Formula; Space group; Case; Functional; Result
rhombohedral ScMg₂BiO₆; R3; -; r2SCAN meta-GGA; calculated band gap 2.6 eV
triclinic C₆H₈BaN₆O₈; P-1; -; r2SCAN+rVV10; "elastic constant C45 -14.4 GPa; elastic constant C46 2.0 GPa; elastic constant C56 -5.3 GPa"
triclinic C₄H₁₂O₁₄P₂Zn; P-1; -; r2SCAN+rVV10; "elastic constant C11 48.7 GPa; elastic constant C12 21.8 GPa; elastic constant C13 21.0 GPa; elastic constant C22 62.3 GPa; elastic constant C23 22.3 GPa; elastic constant C33 40.7 GPa"
triclinic C₁₀H₁₂N₂O₃S; P-1; -; r2SCAN+rVV10; atomic volume 9 Å³/atom
monoclinic IrPdSr₂O₆; C2/m; -; r2SCAN shifted to the HSE06 gap; "calculated excess of the optical onset over the energy gap 0.05 eV; E_onset (direct absorption, α = 10/μm) 1.89 eV; direct-transition absorption coefficient α(589 nm) 23 per μm; ideal solar cell efficiency for a 0.5 μm thick absorber with direct absorption only 26.6 %"
monoclinic RhNiO₄; P2/m; -; r2SCAN+U; atomic volume 10 Å³/atom
cubic TaRb₂Br₆; Fm-3m; -; r2SCAN+rVV10; Ta atomic magnetic moment μ(Ta) 0.62 μ_B
orthorhombic CuBiLa₂S₅; Pnma; -; r2SCAN meta-GGA; "energy above hull (E_hull) 0.0 meV atom⁻¹; cohesion energy 4.79 eV per atom; volumetric mass density 5.73 g/cc; E_form (SOC) -1.550 eV per atom"
orthorhombic Cs₅SbS₄Br₂; Amm2; 121Sb Mössbauer spectroscopy; r2SCAN+rVV10; "Sb Mössbauer shift δ (w.r.t. InSb) 2.96 mm/s; quadrupole coupling eQV_zz at the Sb site -0.48 mm/s; main component Vzz of the EFG tensor at Sb 1.10 ×10²¹ V/m²; η of the EFG at Sb 0.83"
YAgTeSe; P21; -; r2SCAN+rVV10; bulk modulus 54 GPa
cubic IrTlCs₂Cl₆; Fm-3m; -; r2SCAN+rVV10; energy spacing of the two uppermost valence bands 0.00 eV
Sr2LaBiO6; R-3; -; r2SCAN meta-GGA; "number of electrons in occupied 5d states per La atom 1.3; La 5d-band center vs. VBM (occupied states) -1.86 eV; number of electrons in occupied 4f states per La atom 0.3; La 4f-band center vs. VBM (occupied states) -0.88 eV; number of electrons in occupied 6s states per Bi atom 1.0; Bi 6s-band center vs. VBM (occupied states) -7.81 eV"
tetragonal GaIr₃; I4/mmm; -; r2SCAN meta-GGA; density of states at the Fermi energy 0.45 per eV per atom
Ti2Pt; I4/mmm; -; r2SCAN meta-GGA; nearest-neighbour Ti–Pt distance 2.73 Å
triclinic C₂H₉AsN₄O₄S; P-1; -; r2SCAN+rVV10; "main component Vzz of the EFG tensor at As -7.56 ×10²¹ V/m²; η of the EFG at As 0.93; size of the As NMR quadrupolar coupling CQ 56.8 MHz; highest As NQR frequency 32.3 MHz; main component Vzz of the EFG tensor at S 21.4 ×10²¹ V/m²; η of the EFG at S 0.57"
tetragonal Al₄Au₃CuCa₂; P-4m2; -; r2SCAN meta-GGA; "mean Bader charge on calcium atoms 1.43 e; mean Bader charge on copper atoms -0.96 e; mean Bader charge on gold atoms -2.70 e; mean Bader charge on aluminum atoms 1.54 e"